First-principles data

Calculations on B$_2$Ba$_3$Pt$_7$ in R$\bar{3}$m with DFT (r2SCAN) yield a V/N of 18.5 Å^3/atom. Calculations on Ag$_3$Ca$_3$Zn$_8$ in Immm with r²SCAN+rVV10 yield a B$_0$ of 69 GPa. With band alignment in G0W0 (on r²SCAN's bands), we obtain for double perovskite Ca$_2$INaO$_6$(011) an E$_{vac}$ − E$_{VBM}$ (G0W0, lowest-energy surface) of 6.85 eV and a depth of the G0W0 conduction band minimum below the vacuum level at the most stable surface of 0.90 eV. Calculations on Ca$_6$MoO$_8$(101) in Fm$\bar{3}$m with r²SCAN+U+rVV10 yield a surface energy σ of 1.54 J/m2. With r²SCAN+rVV10, we obtain for Ac$_5$Se$_4$Si in I4/m (remark: 80% if the elements aren't told apart) a fractional area of the dominant set of symmetry-equivalent faces on the Wulff polyhedron of 50 %. With hybrid DFT (HSE06), we obtain for Mn$_3$Ni$_2$O$_8$ in C2/m a V/N of 9.9 Å^3/atom. Calculations on Ni$_2$Sc$_2$Tl(010) in Cmmm (sites: 1) with RPA, on RPBE's structures yield a F adsorption energy (RPA) of -2.51 eV. Calculations on GeO$_4$Sn in Cmmm with r²SCAN+rVV10 yield a V/N of 10.6 Å^3/atom.